Computed values

HSE06 on r2SCAN geometries predicts that a Zn atom (bonded to 5 O; 3.47 Å from the defect) at an O vacancy holding two H (charge +2; as one H on metal and a hydroxyl; the missing O was bonded to 2 In and 1 Zn; nearest metals In at 2.1 Å, In at 2.1 Å, Zn at 2.6 Å, Zn at 3.6 Å and Zn at 3.6 Å) in amorphous InGaZnO4 of low density (5.53 g/cm³) (remark: such values missed their lab check; a learned potential made the glass) has a ⁶⁷Zn quadrupolar coupling constant C_Q of 14.8 MHz.
transition-state theory on r2SCAN+rVV10 gives the reaction AlEt3 → AlEt2* + Et* (AlEt3 = triethylaluminium) at a full inhibitor layer of (dimethylamino)trimethylsilane (bound by SiMe3(NMe2) → SiC5H14N* + ½ H2; 2.0 per nm²) on bare tungsten(110) (1.48 nm² surface unit cell, gas-phase pressure of 10 Pa) (remark: not checked against measurements; from a constrained structure, not a true saddle; the product can fall back, so it assumes a further step that takes 1 s; the top may be a constrained point on the way into the layer; with estimated vibrations) a log₁₀ of the net reaction rate per surface site (s⁻¹) at 150 °C, side reactions ignored of -1.6, a log₁₀ of the net reaction rate per surface site (s⁻¹) at 250 °C, side reactions ignored of -1.9 and a log₁₀ of the net reaction rate per surface site (s⁻¹) at 350 °C, side reactions ignored of -3.8.
PBE0-D3(BJ)//ωB97X-D3(BJ) gives gaseous BHBr2 (name: dibromoborane) a vertical ionization energy of 10.59 eV and an adiabatic ionisation energy of 10.37 eV.
r2SCAN+rVV10//rev-vdW-DF2 gives the reaction TiBr4(g) + 6 SiHCl3(g) → TiSi2(s) + 4 SiCl4(g) + 4 HBr(g) + 2 HCl(g) (remark: this method missed its lab check, putting depositions too far uphill) a reaction energy without zero-point or thermal corrections of 5.06 eV, a reaction Gibbs energy at 200 °C with all gaseous species at partial pressures of 1 bar of 3.49 eV, a reaction Gibbs energy at 300 °C with all gaseous species at partial pressures of 1 bar of 3.19 eV and a reaction Gibbs energy at 400 °C with all gaseous species at partial pressures of 1 bar of 2.90 eV.
DFT (r2SCAN) predicts that an unsupported Ø 0.75 nm nanowire with [2-1-10] axial orientation, made of hexagonal TaN (space group P-6m2) (12 atoms/cell, cell formula Ta6N6, 300 K, I ∥ wire axis) (remark: not checked against measurements; magnetic here, unlike the bulk, perhaps spuriously; functionals differ widely on its moments) has a ballistic conductance of 3.32 G₀, a ballistic conductance normalised to cross-sectional area of 0.584 ×10¹⁵ S/m², an area-normalized ballistic conductance relative to bulk of 16.3, a σ/σ_bulk in the constant relaxation time approximation with τ = τ_bulk of 17.7 and a G↑/(G↑ + G↓) in the ballistic limit (↑ = majority spin) of 43 %.
HSE06 on r2SCAN+rVV10 geometries predicts that a free-standing (101) film of 6 cation layers cut from polar orthorhombic (Pmn21) HfO2 (indexed on a 3.4 × 5.1 × 3.8 Å cell, bare, faces named by its polarization as cut) (remark: not checked against measurements; the film left that phase as it relaxed, and what it became depends on the search) has a slab energy in excess of the bulk crystal divided by the total area of both surfaces of 1.104 J m⁻², an energy above the bulk monoclinic (P21/c) polymorph of 435.6 meV per cation and an electron potential energy in vacuum outside the positive polar surface minus that outside the negative one of 0.00 eV.
DFT (LDA) gives rutile TiO2 ((111) film at +1% biaxial strain, space group C2/c, the ideal rutile cell's axes a ≤ b) (remark: the same calculation in r2SCAN+rVV10 missed its lab check; its symmetry isn't settled; r2SCAN+rVV10 missed a lab check of how strain shifts anatase's soft mode; undoped rutile TiO2 comes out much too soft) a soft TO mode frequency for E ∥ a of 93 cm-1, a soft TO mode frequency for E ∥ b of 93 cm-1, a frequency of the soft mode polarized along c of 80 cm-1, an a-axis soft-mode contribution normalized to the a-axis ionic dielectric constant of 0.12, a b-axis soft-mode contribution normalized to the b-axis ionic dielectric constant of 0.12 and a soft-mode share of the c-axis lattice permittivity of 0.40.
ωB97M-V//ωB97X-D3(BJ) gives the gas-phase dissociative ionization e⁻ + Te(vinyl)Cl → TeCl + C2H3⁺ + 2 e⁻ (remark: not checked against measurements) a 0 K thermochemical limit for the reaction of 11.03 eV.
harmonic transition-state theory on RPBE//rev-vdW-DF2 gives *SiHI3 → *SiHI2 + *I on TaSi2(10-12) (Si-terminated) a log10 of the reaction probability per incident gas molecule at 300 °C of -10.4.
transition-state theory on HSE06-D3(BJ)//r2SCAN+rVV10 gives the reaction MoF6 → MoF5* + F* at a full inhibitor layer of trimethoxy(propyl)silane (bound by Si(nPr)(OMe)3 + H* → SiC5H13O2* + CH4O; 2.8 per nm²), less one molecule per cell, on amorphous SiO2 with 4.1 OH per 100 Å² of surface (1.45 nm² surface unit cell, gas-phase pressure of 10 Pa) (remark: not checked against measurements; an unconfirmed saddle; one patch of a glass that a learned potential made; the slab has a lower form; with estimated vibrations) an Arrhenius parameter E_a for the rate constant from the adsorbed state at 400 °C of 0.93 eV, a log10[k(400 °C)/s⁻¹] for the adsorbed precursor state reacting of 4.1 and a log₁₀ of the forward reaction rate per surface site (s⁻¹) at 400 °C, back reaction ignored of -4.2.
r2SCAN+rVV10 predicts that ZB AlN containing 16.7% neodymium (cation basis) (0 GPa, Al40Nd8N48 quasirandom supercell, single configuration) has a cell volume normalized per cation site of 23.39 Å^3.
DFT (LDA) predicts that wz-ZnO:Na,Y with 4.17% Na and 4.17% Y as percentages of all cation sites (zero stress, single Zn44Na2Y2O48 SQS, monodomain state) (remark: the same calculation in r2SCAN+rVV10 missed its lab check) has a piezoelectric charge coefficient (d33) of 17.6 pm/V, a piezoelectric charge coefficient (d31) of -8.2 pm/V, a piezoelectric charge coefficient (d15) of -14.4 pm/V and a substrate-clamped piezoelectric response d33,f along c of 7.77 pm/V.
r2SCAN+rVV10//rev-vdW-DF2 predicts that the reaction Ru(chd)* → Ru* + chd* on Al-terminated RuAl(100) precovered with 9.3 Al per nm² (1.07 nm² cell, chd: 1,3-cyclohexadiene) (remark: the same calculation in rev-vdW-DF2 missed its lab check on clean surfaces' barriers; only an estimate, as no saddle converged; the clean surface's value is doubtful) has a transition-state energy relative to that on the clean surface, both referenced to the gas phase of -1.46 eV.
CCSD(T)//PBE0-D3(BJ) predicts that the gas-phase reaction GeH2I2 → GeHI2 + H has a bond strength as the dissociation enthalpy at T = 298 K of 324.5 kJ/mol.
HSE06+D3(BJ)//r2SCAN+rVV10 gives a 4-atom Bi cluster on Si(100)-(2×1), with one H on each dimer atom (lowest form found, unreacted with the surface) (remark: the same calculation in r2SCAN+rVV10 missed its lab check) a per-atom atomisation energy of the adsorbed cluster into gas-phase atoms, leaving the clean slab of 2.28 eV and a binding energy relative to separate adsorbed clusters of 2 and 2 atoms (positive if bound) of 3.30 eV.
ωB97M-V/SMD//B3LYP-D4 predicts that the second transition state in the aqueous oxidation of the Si-Ge bond of Si(GeH3)2F-GeH3 (a cluster model of SiGe) by peracetic acid (3 further explicit waters, etchant at 1 mol/L, multistep oxidation; at this point: Ge-O forms, Si-Ge breaks, O-O breaks and 2 H transfers) has a Wiberg bond order (WBO) of the silicon–germanium bond to the leaving group of 0.71, an IAO partial charge of the central Si of 0.83 e and a charge of the departing Ge atom in the intrinsic atomic orbital basis of 0.23 e.
HISS predicts that interstitial F in amorphous In-Ga-Zn oxide (In:Ga:Zn = 2:1:2) (at a site where it rests at charge -1 as a fluoride ion, with F bonded to Zn at 2.06 Å, In at 2.10 Å, Zn at 2.14 Å, Fermi level at the conduction band minimum, against ½F2) (remark: a learned potential made the glass; not checked against measurements; one site in one model; includes a lasting rearrangement of the glass) has a formation energy of the defect in the -1 charge state of -3.65 eV.
HSE06+rVV10 on r2SCAN+rVV10 geometries predicts that single ruthenium adatom on suspended monolayer InSe without defects (remark: the same calculation in r2SCAN+rVV10 missed its lab check) has a −ΔE_ads at the most stable site, relative to the free atom of 4.42 eV.
hybrid DFT (HSE06) gives interstitial O2 in a-InGaZnO with In:Ga:Zn = 2:3:1 (void-adjacent site whose q = 0 configuration is triplet O2 with neither O metal-bound) (remark: a learned potential made the glass; not checked against measurements, and a related check on crystals missed; one site in one model; includes a lasting rearrangement of the glass) an effective electron–electron correlation energy U of -0.05 eV.
hybrid DFT (HSE06) gives polar orthorhombic (Pca21) HfO2 with Al on 6.25% of the cation sites and compensating vacancies on 1.56% of the O sites, with the dopants filling adjacent cation planes in turn, normal to the polar phase's b axis (stress-free Hf30Al2O63 cell, monodomain, 1 = long axis, 3 = polarization direction with fluorite as the nonpolar reference) (remark: not checked against measurements) a stiffness matrix element C11 of 286 GPa, a stiffness matrix element C22 of 401 GPa, a stiffness matrix element C33 of 397 GPa, a stiffness matrix element C23 of 125 GPa, a stiffness matrix element C13 of 71 GPa and a stiffness matrix element C12 of 116 GPa.
hybrid DFT (HSE06) gives the H interstitial near the interface between HfO2/SiO2 and Si0.5Ge0.5(001) strained to Si (0.3 Å into the Si0.5Ge0.5 from interface 1, the upper (001) face of Si0.5Ge0.5 against SiO2, bonded to 1 Ge + 1 Si at charge +1, bonded to 1 Si at charge -1) (remark: one site in one model; a metastable level; a lower state of another sort isn't counted; this method missed its lab check; includes rebonding) an E_T,vert(0→-1) − E_V(Si0.5Ge0.5) of 1.03 eV, a lattice relaxation energy following the vertical 0 → -1 transition of 0.82 eV and a mass-weighted distortion ΔQ (0/-1) of 12.4 amu^½ Å.
LC-ωPBE-D3(BJ)/SMD//B3LYP-D4 with no outer waters gives the aqueous conversion of [Y(C6H5O7)(H2O)5] (dodecahedral, singlet, ligand bound by 1 alcohol OH and 2 carboxyl O, protonated at coordinated alcohol O) to [Y(C6H5O7)(H2O)6] (capped square antiprismatic, singlet, ligand bound by 1 alcohol OH and 2 carboxyl O, protonated at coordinated alcohol O) (balanced by liquid water; ligand, in any protonation state: citrate) (remark: not checked against measurements) a standard Gibbs energy difference (products − reactants) at 25 °C of 22.1 kJ/mol.
binary-encounter-Bethe (BEB) theory on Hartree-Fock orbitals with an ωB97M-V threshold predicts that gaseous VCl3(NCO) (name: trichloro(isocyanato)vanadium) (remark: not checked against measurements; Hartree-Fock's electronic state may differ from DFT's) has a maximum of the total ionization cross section σ_ion(E) for electron collisions of 15.1 Å² and a position of the maximum in the electron ionisation cross-section of 82 eV.
hybrid DFT (HSE06) gives H_i near the Si3N4/GaN interfaces (polar faces of GaN) (0.0 Å into the amorphous Si3N4 from interface 2, the N face, (000-1), of GaN against Si3N4, bonded to 1 N at charge +1, bonded to 1 N at charge -1) (remark: one site in one model; the defect moves or rebonds away from this site; the H stays a proton, with its electrons on the stack's own atoms; this method missed its lab check) a U_eff (q = 0) of -2.52 eV.